First-principles data

| compound | symmetry | system | functional | remark | electron affinity [eV] | lab value |
|---|---|---|---|---|---|---|
| 1T-SnSe2 | - | 2D sheet, number of layers: 3 | LAK | - | 5.0 | SnSe2 (P-3m1): electron affinity = 5.18 eV (n-type) |
| YNbO4 | P2/c | (001) surface, 10.5 Å film | r²SCAN | - | 3.6 | - |
| monoclinic KO3Cl | P21/m | (010) surface, 11.2 Å film | BLYP | - | 1.3 | - |
| MgZnO2 | P3m1 | (11-20) surface, 6.5 Å film | HSE06@PBE | - | 3.2 | - |
| GaInS2 | P63mc, no. 186 | 2D sheet, number of layers: 3 | RPBE+D3 | doubtful | 5.1 | - |
| alpha-GaLiO2(11-20) | - | t_film = 4.4 Å | WC | - | 3.4 | - |
| Al3P2As(11-20) | P3m1, no. 156 | t_film = 5.9 Å | PBEsol | - | 5.2 | - |
| GaS | P-6m2, no. 187 | 2D sheet, number of layers: 4 | PBE+D3(BJ) | - | 4.0 | - |
| Pb4SSe2Te(100) | C2/m, no. 12 | t_film = 21.3 Å | PBE0@PBE | - | 4.1 | - |
| ferroelectric NbLiO3(11-20) | - | t_film = 7.8 Å | LDA | - | 4.4 | NbLiO3 (R3c): electron affinity = 1.5 eV |
| wurtzite GaSb(10-10) | P63mc, no. 186 | t_film = 3.7 Å | r²SCAN | - | 3.7 | GaSb (F-43m): electron affinity = 4.03 eV |
| WMo2S6 | Cm | sheet, 1 layer | HSE06 | - | 4.0 | - |